{"compound": "InGaZnO4 in the amorphous state", "system": "O atom (bonded to 3 In; 3.41 Å from the defect) at interstitial H (charge -1; as H on metal; nearest metals In at 1.8 Å, In at 1.9 Å, Ga at 3.1 Å, Ga at 3.2 Å and Zn at 3.4 Å)", "method": "r2SCAN", "remark": "not checked against measurements; a learned potential made the glass; usually not the lowest form at this charge; includes a lasting rearrangement of the glass; without the cell's charged background, about 0.2 eV higher per unit of positive charge; with the core hole its sign may differ", "initial-state contribution to the O 1s binding energy shift from the average over O atoms in the defect-free film [eV]": -0.17, "initial-state chemical shift of the O 1s XPS binding energy from the same atom's defect-free value [eV]": 0.23}